cubic ordered In<sub>0.25</sub>Al<sub>0.75</sub>P (No. 215), substitutional Sn impurity at the In site, an ordered alloy, with the pure elements as reservoirs by r2SCAN with HSE06 band edges (remark: not checked against measurements) -> formation energy with Fermi level in mid gap 0.61 eV, most stable charge with Fermi level in mid gap 1 e
Ca on Ga's site with added H near the interface of Al2O3 on GaN(0001), 3.3 Å into the GaN from interface 1, the Ga face, (0001), of GaN against Al2O3 by HISS (remark: one site in one model; not checked against measurements) -> binding energy (positive if bound) relative to a free H atom (charge +1 before and after) 3.30 eV, binding energy (positive if bound) relative to a free H atom (Fermi level at the VBM of GaN) 4.23 eV
bare Ta(110), Cl atom (bonded to 3 Ta of the surface) of reacted AlMe2Cl (split into C2H5Al (on Ta), H (on Ta) and Cl (on Ta)), coverage 0.81 per nm² by RPBE ΔSCF on r2SCAN+rVV10 geometries (remark: its lab check passed, but had no case like this; other products may be lower) -> core-level Cl 2p3/2 binding energy (from the Fermi level, calibrated to one measured line) 199.76 eV
P on Si's site near the interface of nitrided SiO2 on the polar faces of 4H-SiC, 3.3 Å into the 4H-SiC from interface 1, the Si face, (0001), of 4H-SiC against nitrided SiO2 by HISS (remark: one site in one model; a metastable level in HSE06; the same calculation in HSE06 missed its lab check) -> transition level above valence band of 4H-SiC (+1/0) 3.57 eV, transition level above valence band of 4H-SiC (0/-1) 3.38 eV
Sn–O bond cleavage in SnF<sub>3</sub>-OSn(OH)<sub>3</sub> (a cluster model of SnO<sub>2</sub>) by H<sub>2</sub>O<sub>2</sub> in aqueous solution with the reagent's O–O bond left intact, 3 further explicit waters, etchant at 1 mol/L, a path on which the metal first binds the new group by ωB97M-V/SMD//B3LYP-D4 (remark: this method missed its lab check; includes the metal's uptake of water; the metal may hold too few waters; forms with a further bridge, which can be much lower, were left out) -> Gibbs energy of the product complex relative to the separated reactants (25 °C) -120.4 kJ/mol
all-amorphous HfO<sub>2</sub>-on-In<sub>2</sub>O<sub>3</sub> stack, added N atom (bonded to 2 O at 1.32 to 1.33 Å and 1 Hf at 2.22 Å; 0.8 Å into the amorphous In2O3 from the interface) at an O vacancy with added NH (charge +5; spin moment 1 μB; 1.3 Å into the amorphous In2O3 from the interface) in a stack by hybrid DFT (HSE06) (remark: one small model of the interface; includes a wider rearrangement of the stack; atoms move off their sites; the passivant doesn't stay bonded at the defect) -> intrinsic-atomic-orbital (IAO) charge of N (ground state) 0.14 e
fluorite CaF<sub>2</sub>, substitutional Y impurity at the Ca site, net spin 0 μB at charge +1 and 1 μB at charge 0 by DFT (r2SCAN) (remark: one charge is never the lowest (negative U); from an extrapolated curve; such barriers missed their lab check, and real ones can be far lower) -> classical capture barrier from the configuration-coordinate curves (electron capture at charge +1) 0.19 eV, Marcus capture barrier (electron capture at charge +1) 0.21 eV
initially clean W(110) with 3.5 H atoms added per nm², recoil ejection of W from the surface, kick along the outward normal to the W atom, which has 10 W-W and 1 W-H bonds to the surface and lies 1.06 Å below the highest atom, 0.85 nm² cell at 0 K, one trajectory after a recoil of 11.21 eV by r2SCAN molecular dynamics -> kinetic energy of the W along the normal (at 162.07 fs) 1.31 eV, kinetic energy of the W along the normal (at 209.6 fs) 0.88 eV, kinetic energy of the W along the normal (at 264.87 fs) 0.69 eV
α-quartz SiO2 (P3221), Re on Si's site, charge +1, spin 1, about C2 symmetry, nucleus: O with 1 Si at 1.66 Å and 1 Re at 1.83 Å, 1.83 Å from the atom with the most spin, mean of 2 alike by r2SCAN on HSE06 geometries -> quadrupole coupling eQVzz/h of ¹⁷O -5.30 MHz, net spin on the atom (in its Voronoi cell) 0.170 electrons
Cu (No. 225), ordered alloy formed by replacing 1 out of every 16 Cu atoms with Ru, neutral Cu15Ru cell of symmetry Im-3m by DFT (r2SCAN) (remark: good to about 1 Å³) -> volume change per Ru atom (from the pure host) 3.0 Å³
rhombohedral Bi<sub>3</sub>SbTe<sub>6</sub> (No. 166), Ar in an interstitial position, an ordered alloy by DD-RSH-CAM (remark: a lower state may be missing; this method missed its lab check) -> only stable charge 0.00 e
non-crystalline Ga<sub>2</sub>O<sub>3</sub>, O atom (bonded to 3 Ga at 1.81 to 1.89 Å), defect-free, quenched sample 6 by DFT (r2SCAN) (remark: such values missed their lab check; a learned potential made the glass) -> quadrupole coupling C_Q of ¹⁷O 5.75 MHz, field-gradient asymmetry η 0.11